Computed values

At the optB88-vdW//rev-vdW-DF2 level, H loss from BH2N(C(CH3)(NCH3))(CH3)* to give BHN(C(CH3)(NCH3))(CH3)* + H* on the Co(0001) facet (remark: not checked against measurements) shows a reaction energy (each species adsorbed separately) of 0.13 eV. At the r²SCAN+rVV10 level, polar orthorhombic (Pca21) Hf0.5Zr0.5O2 with Se on 3.12% of the anion sites (zero stress, one Hf16Zr16O62Se2 special quasirandom structure (SQS)) shows a volume per cation site of 34.21 Å³ and a mean polar displacement of the anions from their fluorite sites of 0.344 Å. According to r²SCAN with HSE06 band edges, a Rh substitutional on Hf (RhHf) in monoclinic HfO2 (under the most favourable growth conditions for the dopant, Δμ_Rh = -0.32 eV and Δμ_Hf = -8.85 eV relative to the elemental phases) (remark: not checked against measurements) has a formation energy with Fermi level at valence band top (charge +2) of 0.07 eV, a formation energy with Fermi level at valence band top (charge +1) of 0.59 eV, a formation energy with Fermi level at valence band top (charge 0) of 1.76 eV, a formation energy with Fermi level at valence band top (charge -1) of 3.71 eV, a formation energy with Fermi level at valence band top (charge -2) of 7.84 eV and a formation energy with Fermi level at valence band top (charge -3) of 11.93 eV. According to RPBE//rev-vdW-DF2, *Mo(NH)(CO) → *Mo(CO) + *NH on β-Mo2N(001) (Mo/N-terminated) has an activation barrier from the adsorbed reactant of 0.92 eV.